First-principles data

WC predicts that the (100) surface of Cs2TlVSe4 (I-42m) (12.7 Å film) has a calculated smallest valence-to-conduction band gap at the same k-point of 1.334 eV.
HSE06 hybrid DFT gives a (1 0 0) slab of Ti5IrGa2 (I4/mmm) (9.0 Å film) (remark: doubtful: it includes the strain energy of another functional's geometry) an E_surf of 1.93 J/m^2.
DFT (PBEsol) predicts that a Pb-for-Mg substitution in MgGa (Cmcm) (1 in 12) has an electronic density of states near the Fermi level (within about 0.4 eV) of 0.326 states/eV per atom.
DFT (PBEsol) gives Zr3SeS (Cmcm) a polycrystalline shear modulus in the Voigt-Reuss-Hill approximation of 55.91 GPa, a polycrystalline Young's modulus (Hill) of 138.7 GPa, a largest normal-mode wavenumber at the simulation cell's Brillouin-zone center of 293.5 1/cm, a ΔE_mix vs. I4/mmm Zr3Se2 and I4/mmm Zr3S2 of 16.20 meV per atom, a Poisson's ratio from the Hill-averaged bulk and shear moduli of 0.240 and a longitudinal wave velocity of the polycrystalline aggregate of 5.035 km s⁻¹.
r2SCAN meta-GGA predicts that Ir2AuSi2 (I4/mmm) has an electronic density of states near the Fermi level (within about 0.4 eV) of 0.185 states/eV per atom.
r2SCAN meta-GGA gives MgAu2O4 (C2/c) a lattice parameter along the a axis of 8.057 Å, a unit-cell parameter b of 10.21 Å and a c lattice constant of 5.697 Å.
PET-MAD-S 1.6 (machine-learned potential) predicts that ordered LaCd0.5Hg0.5Si (C2) has an average volume per atom of 24.9 A^3/atom.
SevenNet-0 (machine-learned potential) predicts that β-PtO2 (Pnnm) has an average volume per atom of 11.3 A^3/atom.
HSE06 hybrid DFT predicts that the (101) surface of MgSc2Ge2 (P4/mbm) (12.0 Å film) has a workfunction of 3.53 eV.
TASK predicts that Mg2AgAlSe4 (I-42m) has a harmonic mean of the directional hole effective masses of 1.832 m0.
SCAN gives Hf4Ta3C7 (C2/m) (remark: doubtful: it includes the strain energy of another functional's geometry) a formation energy of -0.95 eV/atom.
DFT (PBEsol) gives Sr2NiGe (R3m) an electronic density of states near the Fermi level (within about 0.4 eV) of 0.847 states/eV per atom.
r²SCAN-L predicts that VS (P-6m2) has an electronic density of states near the Fermi level (within about 0.4 eV) of 0.738 states/eV per atom.
DFT (PBEsol) predicts that a neutral missing H atom in monoclinic NaOH (P21/m) (24-atom cell, from the pure elements) has an E_f of 2.93 eV.
r2SCAN meta-GGA predicts that SnPbO3 (R-3) (remark: doubtful: it includes the strain energy of another functional's geometry) has a formation energy of -1.62 eV/atom.
r²SCAN+D3(BJ)+SOC gives ordered PtSe1.6Te0.4 (P-3m1) an electronic density of states near the Fermi level (within about 0.4 eV) of 0.285 states/eV per atom.